Compound & Symmetry & System & Theory & Result & experimental value \\
\hline
Mg9LaY2 & C2/m & neutral Mg-on-Y antisite defect (Mg(Y)), calculated in a cell of 36 atoms & HSEsol & density of electronic states g(E) within roughly 0.4 eV on either side of the Fermi level 0.625 states/eV per atom & - \\
InAlPSb & P2221 & Sn on the Sb site (Sn(Sb)), 1 out of 8 & DFT-PBEsol & calculated HOMO-LUMO energy gap ΔEHL 0.000 eV & - \\
Ta2PtGe2 & C2/m & - & DFT (r2SCAN) & density of electronic states g(E) within roughly 0.4 eV on either side of the Fermi level 0.302 states/eV per atom; shear modulus (VRH average) 49.33 GPa; E_VRH 136.0 GPa; Hill-averaged Poisson ratio 0.378; aggregate compressional wave velocity VP 4.224 km s⁻¹; polycrystalline transverse sound velocity 1.870 km s⁻¹ & - \\
Zr4TiN5 & I4/m & - & r2SCAN+SOC & density of electronic states g(E) within roughly 0.2 eV on either side of the Fermi level 0.390 states/eV per atom & - \\
CuZrF6 & C2/m & - & DFT (r2SCAN) & magnetic moment per atom 0.12 Bohr magnetons per atom & - \\
SrCuAs & - & (11-20) slab, approximately 8 Å thick, indexed in the ordered unit cell, with P on the outermost As sites & DFT (r2SCAN) & ionization potential (IP) 3.10 eV & - \\
La3Cu2Zn & P4/mmm & - & DFT-PBEsol & formation energy from the elements -0.14 eV/atom & - \\
Hg3Zn3Se2S2Te2 & Cm & - & DFT (r2SCAN) & volume 26.8 A^3/atom & - \\
chalcopyrite AgGaTe2 & - & - & DFT (LDA) & calculated maximum bandgap in the neighbourhood of the Fermi energy 0.248 eV; calculated HOMO-LUMO energy gap ΔEHL 0.248 eV & band gap = 1.32 eV (chalcopyrite, 300 K) \\
TaCo4Ga3 (100) & I4/mmm & 6.1 Å slab & DFT (r2SCAN) & WF 4.61 eV & - \\
NbMo (100) & P4/nmm & 9.0 Å slab & hybrid DFT (HSE06) & WF 4.45 eV & - \\
Hf2Ta3VC6 & C2/m & (100) surface, 14.1 Å film & DFT-PBEsol & surface formation energy 3.76 J/m2 & - \\